DFT results

ordered Sr1.25Ca0.75Si (Pm, #6) by DFT-r2SCAN -> dE_g/dP -31.5 meV/GPa, theoretical V(dE_g/dV) 1.11 eV, theoretical rate of change of the minimum vertical gap with the natural logarithm of volume 1.11 eV, incompressibility K 35.3 GPa
avogadrite (potassium tetrafluoroborate) (Pnma, #62) by DFT-r2SCAN -> dE_g/dP 219 meV/GPa, theoretical V(dE_g/dV) -5.19 eV, theoretical rate of change of the minimum vertical gap with the natural logarithm of volume -5.21 eV, incompressibility K 23.7 GPa
chromium(II) iodide (CrI2) (C2/m, #12) by r²SCAN+U+rVV10 -> dE_g/dP -151 meV/GPa, theoretical V(dE_g/dV) 2.34 eV, theoretical rate of change of the minimum vertical gap with the natural logarithm of volume 1.91 eV, normalized volume derivative of the magnetic moment, (V/M)(dM/dV) 0.09, incompressibility K 15.5 GPa
TiGeTe4 (Cmc2_1, #36) by r²SCAN+rVV10 -> dE_g/dP -57.1 meV/GPa, theoretical V(dE_g/dV) 1.45 eV, theoretical rate of change of the minimum vertical gap with the natural logarithm of volume 1.62 eV, incompressibility K 25.4 GPa